{"compound": "clean InP(110)", "system": "surface In atom (bonded to 2 P, and to F and N of the adsorbate; 0.5 Å below the adsorbate-free surface's top heavy atom) beside reacted NF3 (split into N (on In and P), 2 × F (on P) and F (on In)), surface concentration Γ = 0.68 nm⁻²", "method": "r2SCAN ΔSCF on r2SCAN+rVV10 geometries", "remark": "its lab check passed, but had no case like this; its calibration, in a metal, may not carry over; other products may be lower", "EB(In 3d5/2) (adsorbate-free surface E_vac = 0, calibrated to one experimental line) [eV]": 449.35}
{"compound": "amorphous oxide with a metal composition of In:Ga:Zn = 3:2:1", "system": "Ga atom (bonded to 5 O; to 6 O without the defect; 3.68 Å from the defect) at interstitial H (charge -1; as H on metal; nearest metals Ga at 1.7 Å, In at 2.1 Å, In at 2.1 Å, In at 2.9 Å and Ga at 3.2 Å)", "method": "r2SCAN", "remark": "not checked against measurements; a learned potential made the glass; usually not the lowest form at this charge; without the cell's charged background, about 0.2 eV higher per unit of positive charge; with the core hole its sign may differ", "initial-state contribution to the Ga 1s binding energy shift from the average over Ga atoms in the defect-free film [eV]": 0.34, "change in the atom's initial-state Ga 1s binding energy on introducing the defect [eV]": 0.11}
{"compound": "clean β-Si3N4(10-10) slab", "system": "surface Si atom (bonded to 3 N, and to N of the adsorbate; 0.4 Å above the adsorbate-free surface's top heavy atom; Si-N 1.69 to 1.82 Å, Si-adsorbate N 1.72 Å) beside reacted Hf(NMe2)4 (split into C6H17HfN3 (on N and Si), H (on N) and C2H6N (on Si)), surface concentration Γ = 0.76 nm⁻²", "method": "r2SCAN ΔSCF on r2SCAN+rVV10 geometries", "remark": "its lab check passed, but had no case like this; other products may be lower", "EB(Si 2p3/2) (adsorbate-free surface E_vac = 0, calibrated to one experimental line) [eV]": 107.93, "XPS chemical shift of Si 2p3/2 from the substrate component [eV]": 0.54, "initial-state term of ΔEB(Si 2p3/2) relative to the substrate line [eV]": 0.51, "relaxation contribution to the Si 2p3/2 chemical shift with respect to the substrate peak [eV]": 0.03}
{"compound": "Pd adatom on single-layer 1T-HfS2", "method": "HSE06+D3(BJ)//r2SCAN+rVV10", "remark": "the same calculation in r2SCAN+rVV10 missed its lab check on metal adatoms", "ΔE_ads from the free atom (negative = exothermic) [eV]": -3.276}
{"compound": "c-CCHCHCHCHCH/Rh(100)", "method": "RPBE//rev-vdW-DF2", "remark": "the same calculation in rev-vdW-DF2 missed its lab check", "formation energy w.r.t. CH4(g) + H2(g) [eV]": 7.14}
{"compound": "amorphous In2O3", "system": "O atom (bonded to 4 In; 3.26 Å from the defect) at interstitial H (charge +1; as a hydroxyl; nearest metals In at 2.6 Å, In at 2.6 Å, In at 2.6 Å, In at 2.7 Å and In at 2.8 Å)", "method": "HSE06 on r2SCAN geometries", "remark": "such values missed their lab check; a learned potential made the glass", "oxygen-17 quadrupolar coupling C_Q [MHz]": 2.28}
{"compound": "excess chlorine atom in a-TiN", "system": "in one cell, at the highest saddle of the easiest endless path, with nearby atoms Ti 2.34, Ti 2.39, Ti 2.44, N 2.55, N 2.60, Ti 2.62, N 2.68, Ti 2.97 Å away", "method": "r2SCAN", "remark": "a learned potential made the glass; no mode is imaginary here, as the unstable one also moves the host", "chlorine vibrational wavenumber in the fixed host (lowest of three modes) [1/cm]": 268, "median of the three chlorine vibration frequencies in the frozen-host approximation [1/cm]": 303, "vibrational frequency ν_max of Cl (highest of 3 modes, fixed host) [1/cm]": 343}
{"compound": "bare θ-TaN(0001), ending in Ta", "system": "Cl atom (in Cl2Hf; bonded to Hf, and to Ta of the surface; one of 2 alike) of reacted HfCl4 (split into Cl2Hf (on Ta) and 2 × Cl (on Ta)), surface concentration Γ = 1.12 nm⁻²", "method": "PBEsol ΔSCF on r2SCAN+rVV10 geometries", "remark": "not checked against measurements; the surface is metastable, as it has a lower form; other products may be lower", "Cl 2p3/2 BE shift (after adding the work function of the surface without adsorbates, reference: Cl attached to Hf in HfCl4 vapor) [eV]": -1.83}
{"compound": "the reaction CH3C(N)NC* → CH2C(N)NC* + H* on Al/Ru-terminated RuAl(110)", "method": "rev-vdW-DF2", "TS C···H distance (bond cleavage) [Å]": 1.55, "abs(ν_imag) at the TS, rigid slab [1/cm]": 758, "net atomic Bader charges summed over the adsorbate in the transition state [e]": -1.56, "zero-point vibrational energy correction to the forward reaction barrier [eV]": -0.12}
{"compound": "[GaBr(H2O)5]²⁺ + Br⁻ = [GaBr2(H2O)4]⁺ + H2O in aqueous solution", "method": "ωB97M-V/SMD//B3LYP-D4 with 12 explicit outer waters", "remark": "this method missed its lab check; the method's mean absolute error on like measurements is 2.5 log units", "binding constant expressed as log10 K at 25 °C": -4.8, "standard Gibbs free energy change for the reaction at 25 °C [kJ mol⁻¹]": 27.2}
{"compound": "a (001) superlattice of perovskite CaTiO3 and CaZrO3", "system": "1 and 1 cation planes in turn, stress-free, space group P21", "method": "r2SCAN+rVV10", "remark": "not checked against measurements", "average distance from Ca to its bonded neighbors [Å]": 2.450, "minimum bond length around Ca [Å]": 2.291, "effective co-ordination number of calcium": 6.9, "maximum displacement of calcium atoms from their ideal sites [Å]": 0.36, "average distance from Ti to its bonded neighbors [Å]": 1.954, "minimum bond length around Ti [Å]": 1.878}
{"compound": "hafnium zirconium oxide HfZrO4", "space_group": "Pc, #7", "system": "lanthanum-tantalum pair (La_Hf–Ta_Hf), polar orthorhombic phase, Hf and Zr in alternate (001) planes, charge +1, spin 1/2, about C1 symmetry, nucleus: La with 8 O at 2.29 to 2.96 Å, part of the defect, 2.32 Å from the atom with the most spin", "method": "HSE06", "remark": "a lower, rearranged state exists", "Voronoi spin population of the atom [electrons]": 0.031, "s-projected spin magnetization within the atom's PAW sphere [electrons]": 0.003, "PAW-sphere p spin population of the atom [electrons]": 0.019, "d-projected spin magnetization within the atom's PAW sphere [electrons]": 0.006, "Nf↑ − Nf↓ in the atom's PAW sphere [electrons]": 0.005}